Calculations on BiSbF (P21/c) with r2SCAN+rVV10 yield a formation energy of -1.11 eV/atom. Calculations on AgCs3I2 (P-3m1) with r2SCAN yield a formation energy of -1.14 eV/atom. With r2SCAN+rVV10, we obtain for Mn3AlAs3 (P3m1) a formation energy of -0.40 eV/atom. With r2SCAN+U, we obtain for LiFe2TcO6 (P1) a formation energy of -1.76 eV/atom. With r2SCAN, we obtain for Co3RhIrPt (R3) a formation energy of -0.02 eV/atom. Calculations on Cu2La2O5 (Cc) with r2SCAN+U yield a formation energy of -2.40 eV/atom. With r2SCAN, we obtain for CuPdMo2 (Pmma) a formation energy of -0.03 eV/atom. With r2SCAN+rVV10, we obtain for PtGa2SiS6 (P-1) a formation energy of -0.70 eV/atom. Calculations on Cu5Te2F (I-4c2) with r2SCAN+rVV10 yield a formation energy of -0.25 eV/atom. Calculations on Be4Ge5As6Po (F-43m) with r2SCAN yield a formation energy of -0.17 eV/atom. With r2SCAN+rVV10, we obtain for Ga3S7 (Cm) a formation energy of -0.58 eV/atom. With r2SCAN, we obtain for ScPmSiO5 (P-1) a formation energy of -3.55 eV/atom.